Hg3P2 (Pn-3m) by DFT (PBEsol) → density 9.053 g/cc, average nearest-neighbor distance 2.704 Å, lattice parameter a 6.245 Å, average distance from the Hg site to its 4 nearest neighbors 2.704 Å
B2 YRh, -1.5% uniaxial deformation along [001] by DFT (PBEsol) → density 8.255 g/cc, average nearest-neighbor distance 2.927 Å, shortest Y–neighbor distance in the first coordination shell 2.927 Å, distance from Y to its farthest first-shell neighbor 2.927 Å, average Poisson strain 0.648 %
RbAsF6 (R-3) by DFT (PBE) → density 3.055 g/cc, average nearest-neighbor distance 1.935 Å
cubic KPbCl3 by DFT (PBEsol) → density 3.346 g/cc, average nearest-neighbor distance 3.028 Å, lattice parameter a 5.594 Å, average distance from the Pb site to its 6 nearest neighbors 2.797 Å
In2AlSb3 (C2221) by DFT (PBEsol) → density 5.263 g/cc, average nearest-neighbor distance 2.724 Å, lattice parameter a 6.401 Å, b lattice parameter 19.16 Å, cell length c 6.399 Å
CrNiF4 (Cmmm) by DFT (PBEsol) (remark: not the ground state) → density 4.511 g/cc, average nearest-neighbor distance 1.971 Å, lattice parameter a 6.452 Å, b lattice parameter 6.475 Å, cell length c 3.290 Å, average distance from the Cr site to its 6 nearest neighbors 2.011 Å
hexagonal Y2O2S by DFT (PBE) → density 4.842 g/cc, lattice parameter a 3.804 Å, cell length c 6.619 Å, average distance from the Y site to its 4 nearest neighbors 2.278 Å [experiment: density 4.9 g/cm³ (Tb-activated phosphor), a = 3.78, c = 6.56 Å (La2O3 type)]
HfAu2 (I4/mmm) by DFT (PBEsol) → density 17.73 g/cc, average nearest-neighbor distance 2.871 Å, lattice parameter a 3.521 Å, cell length c 8.648 Å, average distance from the Hf site to its 10 nearest neighbors 2.880 Å [experiment: a = 3.527, c = 8.663 Å (MoSi2 type)]
TaHf3Se2Te6 (P3m1) by rev-vdW-DF2 → density 8.091 g/cc, average nearest-neighbor distance 2.806 Å, lattice parameter a 3.773 Å, cell length c 27.31 Å, average distance from the Ta site to its 6 nearest neighbors 2.753 Å
Ga4Sb3Bi (Cc) by DFT (PBEsol) → density 6.050 g/cc, average nearest-neighbor distance 2.655 Å, lattice parameter a 8.691 Å, b lattice parameter 15.06 Å, cell length c 8.370 Å, β angle of the conventional unit cell 121.2 deg
PtIr3SiGe3 (Pm) by DFT (PBE) → density 13.36 g/cc, average nearest-neighbor distance 2.466 Å, lattice parameter a 5.593 Å, b lattice parameter 3.581 Å, cell length c 6.316 Å, β angle of the conventional unit cell 90.27 deg
LiAuCuTl (F-43m) by DFT (PBEsol) → density 12.34 g/cc, average nearest-neighbor distance 2.742 Å, lattice parameter a 6.333 Å, average distance from the Tl site to its 8 nearest neighbors 2.742 Å